Computed values

copper dialuminide (CuAl2) [I4/mcm], Co solute, element-rich limits at μ_i = μ_i(pure element) or where a vacancy formation energy reaches zero, other compounds neglected; DFT (r2SCAN) (remark: this method missed its lab check; this route is in doubt); equilibrium activation energy Q for diffusion via Al vacancies in the Cu-rich limit, measured from its lowest-energy site: 2.86 eV; equilibrium activation energy for diffusion by the Al vacancy mechanism, relative to its most stable site (Al-rich limit): 3.82 eV
gaseous Et2S2⁻, doublet, anion of: diethyl disulfide; ωB97X-D3(BJ); Hirshfeld charge on each CH3 group: -0.08 e; Hirshfeld charge on each CH2 group: -0.10 e; Hirshfeld net atomic charge on each sulfur: -0.32 e; Hirshfeld spin population of each CH3 fragment: 0.00; Hirshfeld spin population of each CH2 fragment: 0.04; Hirshfeld spin population ρ_spin of each S: 0.46
wurtzite zinc oxide, boron atom occupying a zinc lattice site, 1×10²⁰ cm⁻³ of defects in the +1 charge state, neglecting phonon-carrier scattering; PBEsol (partly with r2SCAN force constants) + T-matrix and Boltzmann transport (remark: the same calculation in r2SCAN missed its lab check on dopants that give free carriers; the defect's scattering is probably a little low); mode-averaged phonon-defect scattering rate at 1.5 THz with only the interatomic force constants (IFCs) perturbed: 2.2 ns⁻¹; mode-averaged phonon-defect scattering rate at 2 THz with only the interatomic force constants (IFCs) perturbed: 5.9 ns⁻¹; mode-averaged phonon-defect scattering rate at 3 THz with only the interatomic force constants (IFCs) perturbed: 39 ns⁻¹; mode-averaged phonon-defect scattering rate at 4 THz with only the interatomic force constants (IFCs) perturbed: 59 ns⁻¹
isolated slab with 6 metal-atom layers built from bulk ferroelectric Pca21 HfO2 in the (001) orientation, polar axis along c, uptake of 2 H2O per face per 26 Å² cell, face polarity as cut; r2SCAN+rVV10 (remark: not checked against measurements; the film left that phase as it relaxed, and what it became depends on the search); surface excess energy per unit area relative to the parent crystal and gaseous H2O at 0 K, averaged over both sides: -0.077 J/m^2; formation energy relative to monoclinic P21/c bulk and gas-phase H2O at 0 K: 23.8 meV per cation
a free-standing (010) film of 6 cation layers cut from polar orthorhombic (Pca21) ZrO2, polar axis c, with 1 NH3 taken up on each face per 27 Å² cell; r2SCAN+rVV10 (remark: not checked against measurements); surface stress along the 5.08 Å cell edge (tensile positive): -2.02 N/m; transverse surface stress (90° to the 5.08 Å cell axis, tensile > 0): 0.79 N/m; magnitude of the surface shear stress along the 5.08 Å cell edge: 0.49 N/m
O vacancy with added H near the amorphous Al2O3/amorphous InGa3Zn2O8 interface, distance from interface 1 into the amorphous Al2O3: 2.0 Å; DFT (r2SCAN) (remark: one site in one model; includes a wider rearrangement of the stack; not checked against measurements); detachment energy of hydrogen as a free atom, with the charge state staying at +1: 3.75 eV
the gas-phase dissociation BH2(iPr) → BH(iPr) + H; CCSD(T)//ωB97X-D3(BJ) (remark: not checked against measurements); BDE(0 K): 4.44 eV
ZnO (P63mc) with Si on 6.25% of the Zn sites (2.6×10²¹ cm⁻³), periodic array of neutral dopants, at the undoped r2SCAN lattice, no spin-orbit coupling; TASK on r2SCAN geometries (remark: not checked against measurements); scattering potential of the dopant for conduction electrons (product of cell volume and r.m.s. matrix element, wave vector change 0.60 Å⁻¹, 1.05 eV from the band edge): 70 eV Å³
gas-phase dissociative ionization e⁻ + IrMeF2 → IrMeF⁺ (rearranged) + F + 2 e⁻; PBE0-D3(BJ)//ωB97X-D3(BJ) (remark: not checked against measurements); thermochemical threshold E_th(0 K): 13.11 eV
atomic nitrogen adsorbed on the clean (111) facet of Al, areal density of adsorbates: 0.91 nm⁻²; vdW-DF2; d_min(N_ads-Al_surf): 1.85 Å
substitutional P on the S site of freestanding single-layer Janus WSSe (2H phase); dielectric-dependent range-separated hybrid r2SCAN (remark: such values missed their lab check); trap level E_t − E_v (+/0): -0.03 eV; trap depth E_c − E_t (+/0): 2.79 eV; vacuum-referenced (+1/0) charge transition level: -6.14 eV; trap level E_t − E_v (0/−): 1.06 eV; trap depth E_c − E_t (0/−): 1.70 eV; vacuum-referenced (0/-1) charge transition level: -5.05 eV
Pca2₁ Hf0.5Zr0.5O2 with 6.25% Y on cation sites, compensated by vacancies on 1.56% of O sites, biaxially strained (0%) (111) film, single Hf15Zr15Y2O63 SQS, coherent polarization reversal through the tetragonal structure; r2SCAN+rVV10 (remark: this method missed its lab check; real films switch at far lower fields); intrinsic coercive field for forward switching, from the steepest slope of the energy path: 10.7 MV/cm; E_c,int from the path's maximum slope, backward direction: 8.8 MV/cm
the Si adatom on Si-terminated I4/mmm Pt2Si(110), ideal cut, lowest-energy termination; RPBE + transition-state theory with r2SCAN vibrations (remark: the same calculation in r2SCAN missed its lab check on pure metals' adatoms); log10 of the single-defect diffusivity transverse to [-110] in cm² s⁻¹ at 300 °C: -5.0; log₁₀ δD (surface mass transport, cm³/s, 100 °C, across [-110], stoichiometric): -34.3; log₁₀ δD (surface mass transport, cm³/s, 300 °C, across [-110], stoichiometric): -26.0; log₁₀ δD (surface mass transport, cm³/s, 400 °C, across [-110], stoichiometric): -23.7
pristine rutile GeO2(110), etch step HCl(g) → Cl (on 1 Ge) + H (on 1 O) (HCl splitting its H-Cl bond, starting over Ge and O), computational cell spanning 1.07 nm² in the surface plane; HSE06-D3(BJ)//r2SCAN+rVV10 (remark: not checked against measurements; sensitive to the slab's thickness); reaction energy from separated reactants to product: -1.84 eV
dissociation of adsorbed CH3NC(CH3)NCH into adsorbed CH3NC(CH3)N and adsorbed CH on the Ru/Si-terminated (110) surface of CsCl-type RuSi; rev-vdW-DF2 (remark: not checked against measurements); energy of reaction with all species adsorbed separately: 0.14 eV
non-crystalline In–Ga–Zn oxide with [In]:[Ga]:[Zn] = 2:2:1, O atom (bonded to 2 In and 1 Ga at 1.84 to 2.17 Å), quenched sample no. 4, free of defects; r2SCAN with semicore states (remark: such values missed their lab check; a learned potential made the glass); oxygen-17 quadrupolar coupling C_Q: 4.39 MHz
an interstitial O2 molecule in amorphous In-Zn oxide (In:Zn = 1:5), at a site beside a void where it rests at charge -1 as a superoxide ion, with O bonded to Zn at 2.11 Å, Zn at 2.12 Å, and O bonded to Zn at 2.22 Å; hybrid DFT (HSE06) (remark: a learned potential made the glass; not checked against measurements, and a related check on crystals missed; one site in one model); trap depth E_c − E_t (−/2−): 0.20 eV
the gas-phase reaction GeH2(C2H4) → GeH2 + C2H4; PBE0-D3(BJ) (remark: not checked against measurements); bond dissociation enthalpy (BDE) at 298 K: 93.9 kJ mol⁻¹; ΔS of reaction at T = 298 K and p = 1 bar: 142 J/(mol K)
oxygen vacancy near the a-Al2O3/a-InGaZn4O7 interface, a-Al2O3 side, 3.0 Å from interface 2, site with 3 Al nearest neighbors; hybrid DFT (HSE06) (remark: one site in one model; one charge is only metastable; this method missed its lab check; includes rebonding); optical (vertical) transition level ε_opt(0→+1) with respect to the valence band maximum of amorphous InGaZn4O7: 0.89 eV; relaxation energy after the vertical transition from charge 0 to +1: 1.64 eV; ΔQ between the relaxed geometries of charge states +1 and 0: 4.4 amu^½ Å
low-density amorphous InGaZnO4 (5.24 g/cm³), O atom (bonded to 1 In and 2 Ga; 3.82 Å from the defect) at interstitial H (charge +1; as a hydroxyl; nearest metals Ga at 2.4 Å, In at 2.6 Å, Zn at 3.2 Å, Zn at 3.4 Å and Ga at 3.8 Å); LAK on r2SCAN geometries (remark: such values missed their lab check; a learned potential made the glass; the structure isn't a minimum in HSE06); oxygen-17 quadrupolar coupling C_Q: 5.86 MHz
substoichiometric polar Pca2_1 Hf0.5Zr0.5O2 with uncompensated oxygen vacancies occupying 1.56% of the O sublattice, fully relaxed (zero stress), one Hf16Zr16O63 SQS realization, single ferroelectric domain, Voigt axes 1 ∥ long lattice vector and 3 ∥ P counted from fluorite; DFT-PBEsol (remark: not checked against measurements); piezoelectric coefficient d33: -3.1 pm/V; piezoelectric coefficient d31: -2.0 pm/V; piezoelectric coefficient d32: -2.3 pm/V; piezoelectric coefficient d15: -2.5 pm/V; piezoelectric coefficient d24: 8.4 pm/V; effective piezoelectric coefficient d33,f of a clamped film along c: -4.49 pm/V
iridium (Ir) [Fm-3m], under equibiaxial tensile strain in the (100) plane, relaxed along the normal; RPBE (remark: past the first instability in r2SCAN); in-plane Cauchy stress (σ_1 + σ_2)/2 under 8% biaxial strain: 31.0 GPa; in-plane Cauchy stress (σ_1 + σ_2)/2 under 10% biaxial strain: 33.9 GPa; in-plane Cauchy stress (σ_1 + σ_2)/2 under 11.1% biaxial strain: 34.5 GPa; in-plane Cauchy stress (σ_1 + σ_2)/2 under 12% biaxial strain: 34.2 GPa; in-plane Cauchy stress (σ_1 + σ_2)/2 under 12.5% biaxial strain: 33.4 GPa; in-plane Cauchy stress (σ_1 + σ_2)/2 under 13% biaxial strain: 32.2 GPa
Pca2₁ HfO2 with 3.12% Ca on cation sites, compensated by vacancies on 1.56% of O sites, -3% biaxially strained (111) film, disorder represented by a single Hf31CaO63 SQS, concerted polarization flip via Pbcm as the oxygens pass between cations from one side of their plane to the other; DFT-PBEsol (remark: the same calculation in r2SCAN+rVV10 missed its lab check; real films switch at far lower fields); intrinsic coercive field for forward switching, from the steepest slope of the energy path: 17.2 MV/cm; E_c,int from the path's maximum slope, backward direction: 21.6 MV/cm
aqueous cleavage of the Si-H bond of SiH(SiH3)2-H (a cluster model of silicon) by HF with acetic acid, 1 M pre-complexed etchant, +3 explicit H2O, associative route; B3LYP-D4/C-PCM (remark: this method missed its lab check); Gibbs energy change at 25 °C on going from the structure at the foot of the ωB97M-V barrier to the one at its top: 102.3 kJ mol⁻¹
aqueous conversion of [VO2(C2H4O2)(H2O)3]⁺ (distorted octahedral, singlet, ligand bound by 1 carboxyl O, protonated at carboxyl O) to [VO2(C2H4O2)(H2O)2]⁺ (trigonal bipyramidal, singlet, ligand bound by 1 carboxyl O, protonated at carboxyl O), balanced by liquid water; ligand, in any protonation state: acetate; PBE0-D3(BJ)/SMD//B3LYP-D4 with no outer waters (remark: not checked against measurements); Gibbs energy change under standard-state conditions at 25 °C: 1.5 kJ mol⁻¹
H_i in a-Ga-Zn-O (Ga:Zn = 2:1), Ga–H–Zn bridge in charge state -1, Ga–H 1.54 Å, H–Zn 2.16 Å, min. H···O separation 2.37 Å; DFT (r2SCAN) (remark: a learned potential made the glass; this method's wavenumbers just missed their lab check); harmonic ν_max of H: 1943 cm⁻¹; QTAIM charge of H: -0.38 e
amorphous oxide of In and Zn in the atomic ratio 1:2, O atom (bonded to 4 In; 3.31 Å from the defect) at interstitial H (charge -1; as H on metal; nearest metals Zn at 1.6 Å, In at 2.3 Å, In at 2.5 Å, Zn at 2.8 Å and In at 3.1 Å); DFT (r2SCAN) (remark: such values missed their lab check; a learned potential made the glass; the structure isn't a minimum in HSE06; usually not the lowest form at this charge; includes a lasting rearrangement of the glass); oxygen-17 quadrupolar coupling C_Q: 3.92 MHz; EFG asymmetry parameter η: 0.29
Pb2ZrTiO6 [R3m], Ta on Ti's site; r2SCAN with HSE06 band edges (remark: a further charge may be stable; this method missed its lab check); only thermodynamically stable charge state: 1 e
scandium trialuminide (Al3Sc) [Pm-3m], tungsten atom occupying a scandium lattice site; optB86b-vdW on r2SCAN geometries (remark: not checked against measurements); W impurity formation energy, referenced to bulk W and bulk Sc: 2.36 eV
B6 Rh8 Sr3 [Fmmm], relaxed using the r2SCAN functional, a the shortest axis and c the longest; DFT-PBEsol; ballistic-limit conductance per cross-sectional area, current crossing the (001) plane: 0.329 ×10¹⁵ S/m²; ballistic-limit conductance per cross-sectional area, current crossing the (100) plane: 0.355 ×10¹⁵ S/m²; ballistic-limit conductance per cross-sectional area, current crossing the (010) plane: 0.307 ×10¹⁵ S/m²; ballistic-limit conductance per cross-sectional area, current crossing the (110) plane: 0.339 ×10¹⁵ S/m²; ballistic-limit conductance per cross-sectional area, current crossing the (101) plane: 0.363 ×10¹⁵ S/m²; ballistic-limit conductance per cross-sectional area, current crossing the (011) plane: 0.348 ×10¹⁵ S/m²
[Pb(C2H7NO)(H2O)4]2+ cation in aqueous media, distorted pentagonal pyramidal, singlet, ligand bound by 1 alcohol OH and 1 amine N, protonated at coordinated alcohol O; ligand, in any protonation state: ethanolamine; ωB97M-V/SMD//B3LYP-D4 with no outer waters; IAO net charge q(Pb): 1.27 e; intrinsic atomic orbital charge on the ethanolamine ligand: 0.35 e; average intrinsic atomic orbital (IAO) charge per coordinated water molecule: 0.09 e; q_IAO(most positive H): 0.424 e
Bi2 Pt3 S2 [I213], r2SCAN lattice parameters and atomic positions; LAK + Boltzmann transport with a constant mean free path (remark: the same calculation in r2SCAN missed its lab check); Hall carrier concentration n_H at 295 K (from the magnitude of the mean R_H): 4.63 ×10²² cm⁻³; carrier Hall mobility normalised to a mean free path of 1 nm at 295 K: 0.373 cm²/Vs